First-principles data

14H-SiC (space group P3m1) | PBE (remark: doubtful: it includes the strain energy of another functional's geometry) | formation energy: -0.27 eV per atom [observed: SiC (phase not stated): formation enthalpy = -65.3 kJ/mol (298 K)]
A-type Lu2O3 (space group P-3m1) | AM05 (remark: doubtful: it includes the strain energy of another functional's geometry) | formation energy: -3.61 eV per atom [observed: Lu2O3 (C-type, Ia-3): formation enthalpy = -1878 kJ/mol]
SrZrPd2Bi2 (space group R3m) | PBEsol | formation energy: -0.70 eV per atom
tetragonal AlLiO2 (space group P4mm) | rev-vdW-DF2 | formation energy: -2.38 eV per atom [observed: AlLiO2 (γ, P41212): formation enthalpy = -3.0799 eV/atom (298.15 K, solution calorimetry)]